Calculated properties

At the r2SCAN+rVV10//rev-vdW-DF2 level, the reaction AlH(CH3)2* → Al(CH3)2* + H* on Al/Ir-terminated IrAl(110) precovered with 9.8 F per nm² (1.02 nm² cell) (remark: the same calculation in rev-vdW-DF2 missed its lab check on clean surfaces' barriers; the surface itself rearranges; the layer rearranges into a higher form than its reference, and a lower one may exist; an adsorbed state may be short-lived; it may split as it lands; the layer has a lower arrangement that the search missed; the saddle has no imaginary mode on a rigid slab; the search may have missed a lower arrangement of the layer; may include a further rebuilding of the surface) shows a transition-state energy relative to the adsorbed reactant of 0.37 eV.